{"compound": "monoclinic Rb3LiOsO4", "space_group": "C2/c", "method": "HSE", "magnitude of the largest Os magnetic moment within atomic spheres [Bohr magnetons]": 0.85, "magnitude of the largest O magnetic moment within atomic spheres [Bohr magnetons]": 0.14}
{"compound": "schafarzikite (FeSb2O4)", "measured": "ordered moment 3.8 μB (for Fe, 4.2 K)", "method": "HSE", "magnitude of the largest Fe magnetic moment within atomic spheres [Bohr magnetons]": 3.47}
{"compound": "monoclinic Rb2FeCl2F2", "space_group": "C2/m", "method": "HSE", "magnitude of the largest Fe magnetic moment within atomic spheres [Bohr magnetons]": 3.33}
{"compound": "fenaksite (KNaFeSi4O10)", "method": "HSE", "magnitude of the largest Fe magnetic moment within atomic spheres [Bohr magnetons]": 3.40}
{"compound": "PbCu2(SeO3)2Br2", "space_group": "Cmcm", "method": "HSE", "magnitude of the largest Cu magnetic moment within atomic spheres [Bohr magnetons]": 0.76}
{"compound": "Cs2NaCeBr6 double perovskite", "method": "HSE", "magnitude of the largest Ce magnetic moment within atomic spheres [Bohr magnetons]": 0.99}
{"compound": "tetragonal CeRhAsO", "space_group": "P4/nmm", "method": "HSE", "magnitude of the largest Ce magnetic moment within atomic spheres [Bohr magnetons]": 0.92}
{"compound": "trigonal BaUTaO6", "space_group": "P-31c", "method": "HSE", "magnitude of the largest U magnetic moment within atomic spheres [Bohr magnetons]": 0.89}
{"compound": "trigonal LiTlInF6", "space_group": "P312", "method": "HSE", "magnitude of the largest Tl magnetic moment within atomic spheres [Bohr magnetons]": 0.27}
{"compound": "LaYbSe3", "space_group": "Cmcm", "method": "HSE", "magnitude of the largest Yb magnetic moment within atomic spheres [Bohr magnetons]": 0.95}
{"compound": "triclinic RbAg2MnCl6", "space_group": "P-1", "method": "HSE", "magnitude of the largest Mn magnetic moment within atomic spheres [Bohr magnetons]": 4.47, "magnitude of the largest Ag magnetic moment within atomic spheres [Bohr magnetons]": 0.21, "magnitude of the largest Cl magnetic moment within atomic spheres [Bohr magnetons]": 0.10}
{"compound": "trigonal ordered NiSe0.5S0.5", "space_group": "P3m1", "method": "HSE", "magnitude of the largest Ni magnetic moment within atomic spheres [Bohr magnetons]": 1.44, "magnitude of the largest S magnetic moment within atomic spheres [Bohr magnetons]": 0.17}
{"compound": "tetragonal Ba2SrFe2O6", "space_group": "I4/mmm", "method": "HSE", "magnitude of the largest Fe magnetic moment within atomic spheres [Bohr magnetons]": 3.80, "magnitude of the largest O magnetic moment within atomic spheres [Bohr magnetons]": 0.20}
{"compound": "Cs2VI2Br4", "space_group": "I4/mmm", "method": "HSE", "magnitude of the largest V magnetic moment within atomic spheres [Bohr magnetons]": 1.07}
{"compound": "monoclinic C4H4Br2CuN8O6", "space_group": "P21/c", "method": "HSE", "magnitude of the largest Cu magnetic moment within atomic spheres [Bohr magnetons]": 0.75}
{"compound": "orthorhombic PbYb2S4", "space_group": "Pnma", "method": "HSE", "magnitude of the largest Yb magnetic moment within atomic spheres [Bohr magnetons]": 0.79}
{"compound": "trigonal K3MgNp2O9", "space_group": "P-3m1", "method": "HSE", "magnitude of the largest Np magnetic moment within atomic spheres [Bohr magnetons]": 0.98}
{"compound": "monoclinic AgBiF5", "space_group": "C2/c", "method": "HSE", "magnitude of the largest Ag magnetic moment within atomic spheres [Bohr magnetons]": 0.60}
{"compound": "monoclinic PbRuF5", "space_group": "C2/c", "method": "HSE", "magnitude of the largest Ru magnetic moment within atomic spheres [Bohr magnetons]": 0.65}
{"compound": "rhombohedral LiBa5Nb4O15", "space_group": "R-3m", "method": "HSE", "magnitude of the largest Nb magnetic moment within atomic spheres [Bohr magnetons]": 0.21}
{"compound": "monoclinic Ra2LaMoO6", "space_group": "C2/m", "method": "HSE", "magnitude of the largest Mo magnetic moment within atomic spheres [Bohr magnetons]": 0.50}
{"compound": "CaFe2O4", "space_group": "Pnma", "measured": "ordered moment 4 μB (for Fe, 4.2 K)", "method": "HSE", "magnitude of the largest Fe magnetic moment within atomic spheres [Bohr magnetons]": 4.02, "magnitude of the largest O magnetic moment within atomic spheres [Bohr magnetons]": 0.29}
{"compound": "LiSrRuF6", "space_group": "P312", "method": "HSE", "magnitude of the largest Ru magnetic moment within atomic spheres [Bohr magnetons]": 0.67}
{"compound": "tetragonal K11LiMn4O16", "space_group": "I-42m", "method": "HSE", "magnitude of the largest Mn magnetic moment within atomic spheres [Bohr magnetons]": 1.56}